Simulation summary

* AuGa$_{7}$ (No. 225): DFT (PBEsol) volume 17.4 Å³ per atom
* V$_{2}$Pd$_{8}$NiRu (No. 12): DFT (PBEsol) volume 13.7 Å³ per atom